Calculated properties

When a TiN(001) coating on C(001) (diamond structure) is calculated with r²SCAN+rVV10 with HSE06 band edges, the electron barrier is 4.22 eV.
When the Fm-3m Rh(110)/C2/c SrGeO3(10-1) interface is calculated with r²SCAN+rVV10 with HSE06 band edges (remark: this method failed a lab check: a barrier's change between two metals on one substrate), the electron barrier is 1.32 eV and the hole barrier is 3.94 eV.
When the Si(001)–α-FeSi2 interface, with interfacial Mo is calculated with r²SCAN with HSE06 band edges (remark: this method failed its lab check), the electron barrier is 0.61 eV and the hole barrier is 0.51 eV.
When P42/mnm V8N(100) on C2/m Ga2O3(100) is calculated with r²SCAN+rVV10 with HSE06 band edges (remark: this method failed a lab check: a barrier's change between two metals on one substrate), the electron barrier is 0.26 eV and the hole barrier is 3.91 eV.
When the WSe2 monolayer/amorphous MgO0.61N0.26 interface is calculated with r²SCAN with hybrid band edges (remark: a learned potential made the glass; this method failed its lab check), the electron barrier is 1.495 eV and the hole barrier is -0.004 eV.
We ran r²SCAN with HSE06 band edges on the Si(110)–Zr5Si3 interface, with interfacial B (remark: this method failed its lab check) and found that its electron barrier is 0.43 eV and its hole barrier is 0.69 eV.
We ran r²SCAN+rVV10 with HSE06 band edges on the NiTe2–α-In2Se3 monolayer (octahedral In down) interface (remark: this method failed a lab check: a barrier's change between two contacts, against spectra) and found that its electron barrier is -0.295 eV and its hole barrier is 1.832 eV.
We ran r²SCAN+rVV10 with HSE06 band edges on the P6222 NbGe2(10-10)/P-4m2 AlGaAs2(100) [zincblende (110)] interface (remark: this method failed a lab check: a barrier's change between two metals on one substrate) and found that its electron barrier is 0.89 eV and its hole barrier is 0.86 eV.
We ran r²SCAN+rVV10 with HSE06 band edges on Fm-3m YB12(100) on R-3m RbLaO2(10-14) (remark: this method failed a lab check: a barrier's change between two metals on one substrate) and found that its electron barrier is 1.43 eV and its hole barrier is 3.31 eV.
We ran r²SCAN with HSE06 band edges on the Ga2AsP(001)–LaRu2 interface (remark: this method failed its lab check) and found that its electron barrier is 0.96 eV and its hole barrier is 0.84 eV.
When Fm-3m Co2FeAl(100) on Pmc21 AlInN2(100) [wurtzite (11-20)] is calculated with r²SCAN+rVV10 with HSE06 band edges (remark: this method failed a lab check: a barrier's change between two metals on one substrate), the electron barrier is 0.32 eV and the hole barrier is 2.19 eV.
We ran r²SCAN+rVV10 with HSE06 band edges on the Fm-3m ZrB12(100)/I41/amd TiO2(112) interface (remark: this method failed a lab check: a barrier's change between two metals on one substrate) and found that its electron barrier is 0.16 eV and its hole barrier is 3.43 eV.
We ran r²SCAN with hybrid band edges on the 4H-SiC/amorphous Ti0.9Ta0.1O1.76N0.2 interface (remark: a learned potential made the glass; this method failed a lab check: barrier for electrons) and found that its electron barrier is -0.498 eV.
We ran r²SCAN with HSE06 band edges on the InGaP2(110)–Li interface (remark: this method failed a lab check: a barrier's change between two contacts on one III–V crystal; this method failed a lab check: a barrier's change between two nitrides or other such compounds on Si or Ge) and found that its electron barrier is -0.16 eV and its hole barrier is 1.89 eV.
When the AlN(000-1)–Ca interface is calculated with r²SCAN with HSE06 band edges (remark: this method failed its lab check), the electron barrier is 2.05 eV and the hole barrier is 3.56 eV.
We ran r²SCAN with HSE06 band edges on the InAs(001)–Ga interface (remark: this method failed a lab check: a barrier's change between two contacts on one III–V crystal; this method failed a lab check: a barrier's change between two nitrides or other such compounds on Si or Ge) and found that its electron barrier is -0.31 eV and its hole barrier is 0.56 eV.
We ran r²SCAN+rVV10 with HSE06 band edges on the I41/amd MoB(001)/I41/amd ZrSiO4(110) interface (remark: this method failed a lab check: a barrier's change between two metals on one substrate) and found that its electron barrier is 1.88 eV and its hole barrier is 4.61 eV.
We ran r²SCAN with HSE06 band edges on the CdTe(110)–IrGa interface (remark: this method failed its lab check) and found that its electron barrier is 0.21 eV and its hole barrier is 1.04 eV.
When monolayer WSSe (S side down) on Au(111) is calculated with r²SCAN+rVV10 with HSE06 band edges (remark: this method failed a lab check: a barrier's change between two contacts, against spectra), the electron barrier is 0.602 eV and the hole barrier is 1.328 eV.
When Rh(001) on ZrO2(210) (polar orthorhombic hafnia structure) is calculated with r²SCAN+rVV10 with HSE06 band edges, the electron barrier is 2.29 eV.
When the Cmcm Nb2B3(010)/Cc BiScO3(010) interface is calculated with r²SCAN+rVV10 with HSE06 band edges (remark: this method failed a lab check: a barrier's change between two metals on one substrate), the electron barrier is 0.89 eV and the hole barrier is 2.69 eV.
We ran r²SCAN+rVV10 with HSE06 band edges on the Sn(101)–h-BN monolayer interface and found that its electron barrier is 2.738 eV and its hole barrier is 2.883 eV.
When the P6/mmm BaAg5(0001)/I4/mmm Sr4As2O(001) interface is calculated with r²SCAN+rVV10 with HSE06 band edges (remark: this method failed a lab check: a barrier's change between two metals on one substrate), the electron barrier is 0.41 eV and the hole barrier is 1.34 eV.
When the c-BN(110)–Rh2Si interface is calculated with r²SCAN with HSE06 band edges (remark: this method failed its lab check), the electron barrier is 2.98 eV and the hole barrier is 2.81 eV.